Ir2Ga3 (P-3m1) by r²SCAN → mass density 12.53 g/cm^3, formation energy ΔE_cp relative to the most competing phases 86 meV atom⁻¹, cohesive energy 4.97 eV/atom, total density of states (TDOS) at E_F 0.55 per eV per atom
Nb1 Pd8 Ti1 (Amm2, orthorhombic) by r²SCAN → mass density 10.95 g/cm^3, formation energy ΔE_cp relative to the most competing phases 6 meV atom⁻¹, cohesive energy 4.86 eV/atom, total density of states (TDOS) at E_F 0.47 per eV per atom
CrB-type LaGa (Cmcm) by GGA-PBE → mass density 6.18 g/cm^3, cohesive energy 4.02 eV/atom, total density of states (TDOS) at E_F 0.91 per eV per atom
P1 Pd5 Sn1 (P4/mmm, tetragonal) by r²SCAN → mass density 10.37 g/cm^3, formation energy ΔE_cp relative to the most competing phases -34 meV atom⁻¹, cohesive energy 4.43 eV/atom, total density of states (TDOS) at E_F 0.44 per eV per atom
F6 Pb1 Sn1 (R-3, rhombohedral) by r²SCAN → mass density 6.78 g/cm^3, cohesive energy 4.10 eV/atom
Ir1 Lu1 Sb1 (F-43m, cubic) by r²SCAN → mass density 12.11 g/cm^3, formation energy ΔE_cp relative to the most competing phases -7 meV atom⁻¹, cohesive energy 5.60 eV/atom, total density of states (TDOS) at E_F 0.79 per eV per atom
H13 La3 Sr2 (C2, monoclinic) by r²SCAN → mass density 4.46 g/cm^3, formation energy ΔE_cp relative to the most competing phases 6 meV atom⁻¹, cohesive energy 3.22 eV/atom
Mg2 Po1 Te1 (R-3m, rhombohedral) by r²SCAN+rVV10 → mass density 5.88 g/cm^3, formation energy ΔE_cp relative to the most competing phases 39 meV atom⁻¹, cohesive energy 2.99 eV/atom
Ba1 Cu5 S4 (Cm, monoclinic) by r²SCAN → mass density 5.39 g/cm^3, formation energy ΔE_cp relative to the most competing phases 20 meV atom⁻¹, cohesive energy 4.01 eV/atom, total density of states (TDOS) at E_F 0.41 per eV per atom
B1 La3 Pb1 (Pm-3m, cubic) by r²SCAN → mass density 6.89 g/cm^3, formation energy ΔE_cp relative to the most competing phases 126 meV atom⁻¹, cohesive energy 4.59 eV/atom, total density of states (TDOS) at E_F 0.34 per eV per atom
Ni1 Sb2 Zn1 (P-3m1, trigonal) by r²SCAN → mass density 7.76 g/cm^3, cohesive energy 2.93 eV/atom, total density of states (TDOS) at E_F 0.384 per eV per atom
Cs1 Pd1 Si1 (P4/nmm, tetragonal) by r²SCAN+rVV10 → mass density 5.33 g/cm^3, formation energy ΔE_cp relative to the most competing phases 72 meV atom⁻¹, cohesive energy 3.69 eV/atom, total density of states (TDOS) at E_F 0.36 per eV per atom